TiSiNbGe3 [C2], (100) facet, slab thickness = 4.3 Å
functional: rev-vdW-DF2
calculated band gap: 0.00 eV

BaBi5 [Immm], (100) facet, slab thickness = 5.1 Å
functional: HSE06
calculated band gap: 0.00 eV

BaAl2Te4 [P4/nbm], (100) surface, 4.2 Å film
functional: evGW0@r2SCAN
calculated band gap: 4.77 eV

TaNiGa [P-62m], (10-10) facet, slab thickness = 5.4 Å
functional: HISS
calculated band gap: 0.00 eV

ordered MoS1.2Se0.8 [Cm]
functional: rVV10
calculated band gap: 0.80 eV

BaCaCuO3 [C2/m], (100) facet, slab thickness = 6.2 Å
functional: r2SCAN
calculated band gap: 0.00 eV

CrNbCN [R3m]
functional: HSE12s
calculated band gap: 0.00 eV

Sc2PtPdGa4, (010) film, about 8 Å thick (on the ordered crystal's own axes)
functional: HISS
calculated band gap: 0.00 eV

BaFeTeO6 [P312], (11-20) facet, slab thickness = 10.2 Å
functional: r2SCAN
remark: doubtful
calculated band gap: 0.91 eV

MgTaPt2, (110)-cut slab, t ≈ 12 Å, outermost Mg atoms replaced with In
functional: HSE06
calculated band gap: 0.00 eV

Al3B2As5 [R3m], (11-20) surface, 5.6 Å film
functional: PBEsol
remark: doubtful: the cell isn't fully relaxed
calculated band gap: 0.13 eV

SrO2 [Cmcm]
functional: r2SCAN+D3(BJ)
calculated band gap: 3.04 eV

ordered Y3Mg0.5Zn1.5Ga [Cm]
functional: HSE06
calculated band gap: 0.00 eV

Ca6S5 [C2/m], (010) facet, slab thickness = 6.0 Å
functional: SOGGA
calculated band gap: 0.88 eV

La3Cu4P4O2 [I4/mmm], (101) facet, slab thickness = 11.8 Å
functional: HSE06
calculated band gap: 0.00 eV

Pt5Ni4, (001) film, about 8 Å thick ({210} on the underlying cubic axes), with Ir for the outermost Ni
functional: LDA
calculated band gap: 0.00 eV

ordered Ag2Si0.5Ge0.5S3 [P21]
functional: HSE06
calculated band gap: 2.30 eV

CdI2-type SiS2, 2D slab, layer count 2
functional: HISS
calculated band gap: 2.70 eV

InSnSb [P63mc]
functional: HISS
calculated band gap: 0.00 eV

Sc2Cu2Sn [P4/mbm]
functional: HSE06
calculated band gap: 0.00 eV

Na2Tl3Br5 [C2/m], (100) facet, slab thickness = 12.7 Å
functional: GAM
calculated band gap: 2.69 eV

AlNbO4 [I41md], (110) facet, slab thickness = 9.1 Å
functional: PBEsol
calculated band gap: 2.57 eV

Ga2AlP2Sb [Cm], (010) facet, slab thickness = 4.0 Å
functional: HSE06
calculated band gap: 2.43 eV

La3FeGa3Ge2 [P-62m]
functional: r2SCAN+rVV10
calculated band gap: 0.00 eV

ordered TaRhGa0.5Al0.5 [Amm2]
functional: PBEsol
remark: doubtful: it relaxed to a cell whose proportions differ from the given one's by over 8%
calculated band gap: 0.00 eV

Rb2SrSnTe4 [I-42m], (100) facet, slab thickness = 13.0 Å
functional: r2SCAN
calculated band gap: 1.59 eV

AlBN2 [R3m], (11-20) facet, slab thickness = 4.3 Å
functional: vdW-DF-cx
calculated band gap: 0.96 eV

CsKCa2Sb2 [P4mm]
functional: r2SCAN
calculated band gap: 1.86 eV

CuNb2O6 [P-1], (100) facet, slab thickness = 10.9 Å
functional: PBEsol
remark: not the ground state; doubtful: the gap is so narrow that the bands may be crossed or inverted
calculated band gap: 0.09 eV
lab value: bulk CuNb2O6 (phase not stated): band gap = 1.9 eV

Sc5Ni4Zn [P4/mmm]
functional: LDA
calculated band gap: 0.00 eV

GaAlS3 [Pnma], (010) facet, slab thickness = 3.6 Å
functional: r2SCAN
calculated band gap: 3.12 eV

Sc3Mo4 [I4/mmm], (100) facet, slab thickness = 4.8 Å
functional: HISS
calculated band gap: 0.00 eV